r2SCAN-L run on rock-salt hafnium nitride finished: D(E) averaged from about 0.4 eV below to about 0.4 eV above EF = 0.300 states/eV per atom
DFT-HSE06 run on silicon phosphide, Al substitutional on Si in a sheet, 1 out of 32 finished: calculated max. energy gap near EF = 1.302 eV, total spin magnetic moment of the cell = 1 Bohr magnetons, largest atomic spin magnetic moment = 0.099 Bohr magnetons
DFT-PBEsol run on Mg2Pd3Pb in C2/m finished: bulk modulus = 110 GPa
optB86b-vdW run on ScZrNi2(110) surface in Fm-3m, 4.5 Å slab (remark: doubtful: it includes the strain energy of another functional's geometry) finished: surface formation energy = 1.53 J/m^2
PET-OMAD-S (machine-learned potential) run on Ca2Pd3AuSi4 in P-4m2, neutral C interstitial, 30-atom cell, from the pure elements finished: defect formation energy = 1.94 eV
DFT-PBEsol run on Mo2RhCo5 in Amm2, Ta substitutional on Mo (site 1 of 2), 1 out of 8 finished: total spin magnetic moment of the cell = 6.129 Bohr magnetons, largest atomic spin magnetic moment = 0.519 Bohr magnetons
DFT-HSE06 run on Hf4SiP in P4/mcc, (101) surface, 6.0 Å film (remark: doubtful: it includes the strain energy of another functional's geometry) finished: surface formation energy = 2.20 J/m^2
DFT-PBEsol run on BaSr2CaSb2O in I4mm finished: E_f = -1.61 eV/atom
DFT-PBEsol run on TaMo2CrN2 in P4mm finished: D(E) averaged from about 0.4 eV below to about 0.4 eV above EF = 0.477 states/eV per atom, electron spin polarization in an energy window around EF = 21.48 %, largest atomic spin magnetic moment = 1.803 Bohr magnetons
DFT-HSE06 run on B20 nickel monosilicide in P213, Pb substitutional on Ni, 6.25% Pb doping finished: D(E) averaged from about 0.4 eV below to about 0.4 eV above EF = 0.232 states/eV per atom
r2SCAN+SOC run on Sr9Sn3O2 in P-3m1 finished: calculated E_gap (HOMO-LUMO) = 0.110 eV
mBEEF run on Co5NiGa6, (010) film, about 12 Å thick ({110} on the underlying cubic axes), with Rh for the outermost Co finished: D(E) averaged from about 0.2 eV below to about 0.2 eV above EF = 0.397 states/eV per atom
AM05 run on AuCu2InS4 in I-42m, neutral Au vacancy, 32-atom cell, from the pure elements finished: defect formation energy = 0.65 eV
MS0 run on AlCu, (010) film, thickness: approx. 8 Å, indexing: ordered cell (remark: doubtful) finished: D(E) averaged from about 0.2 eV below to about 0.2 eV above EF = 0.375 states/eV per atom
DFT-r2SCAN run on BaFe2Si2 in I4/mmm, (100) surface, 8.1 Å film (remark: doubtful: the cells may be in different spin or electronic states, so their differences needn't come from the stated change) finished: surface formation energy = 0.61 J/m^2
DFT-r2SCAN run on InAl3As4(11-20) surface in P3m1, 8.2 Å slab finished: ionization potential = 5.62 eV
DFT-r2SCAN run on HfNbN2 in Pbcm, neutral Hf vacancy defect, 32-site supercell, all Δμ = 0 relative to the elemental phases (remark: doubtful) finished: defect formation energy = 3.59 eV
DFT-r2SCAN run on Ta3Ru4Al in P4/mmm, (110) surface, 8.6 Å film finished: average nearest-neighbour interatomic distance = 2.597 Å, film thickness measured between the outermost atomic centers = 6.854 Å, shortest interatomic distance d_min = 2.491 Å
PET-MAD-S 1.6 (machine-learned potential) run on Be6CdHgS8 in F-43m finished: bulk modulus = 85 GPa
DFT-PBEsol run on Sc3Se2S2(001) surface in C2/m, 6.4 Å slab finished: D(E) averaged from about 0.2 eV below to about 0.2 eV above EF = 0.380 states/eV per atom
SG4 run on Nb10Ga6C in P-31m, Sn substitutional on Ga, 1 out of 12 finished: D(E) averaged from about 0.4 eV below to about 0.4 eV above EF = 0.534 states/eV per atom
DFT-r2SCAN run on rock-salt ScSe in Fm-3m, Re substituting for Sc, 6.25% Re finished: D(E) averaged from about 0.4 eV below to about 0.4 eV above EF = 0.559 states/eV per atom
DFT-PBEsol run on Sc5GaTe4 in I4/m (remark: without LO-TO splitting) finished: top zone-centre optical mode = 235 cm^-1
mBEEF run on BeAg2SiS4 in I-4, B substitutional on Si, 1 out of 5 (remark: doubtful: it includes the strain energy of another functional's geometry) finished: substitution energy E_sub = 2.06 eV